Calculated properties

DyPd15Sn4 (P4/mmm), (115) surface / DFT (r2SCAN) / work function Φ: 4.5 eV
orthorhombic cadmium stannate / derived from DFT (r²SCAN) / r²SCAN bandgap before the G₀W₀ correction: 1.13 eV
ScPtGa (#62) / DFT (r2SCAN) / V/N: 17 A^3/atom
Cs₂Ba₂O₃ (#166) / hybrid DFT (HSE06) / calculated band gap: 2.4 eV
LaCo₂GeN (#63) / DFT (r2SCAN) / V/N: 15 A^3/atom
chalcopyrite BeSnAs2 (I-42d) / hybrid DFT (HSE06) / calculated minimum direct band gap: 1.54 eV / calculated E_g^SOC: 1.21 eV
La2NiGa (P21/m) / DFT (r2SCAN) / K_0: 57 GPa
B31 rhodium germanide / DFT (r2SCAN) / shear modulus μ: 64 GPa / E-modulus: 170 GPa